Interstitial Pt in 4H-SiC (P63mc) (4H polytype, charge -1, spin 1/2, about C1 symmetry, nucleus: Si with 4 C at 1.84 to 1.89 Å, 2.98 Å from the atom with the most spin) was studied in HSE (remark: rough, as it's sensitive to the k-mesh; the isotropic part lacks core polarization), where its ²⁹Si HFC A<sub>xx</sub> (principal value of smallest magnitude) equals -19.5 MHz, its ²⁹Si principal hyperfine coupling constant (intermediate in magnitude) equals -19.6 MHz and its ²⁹Si principal hyperfine coupling constant of largest magnitude equals -24.3 MHz.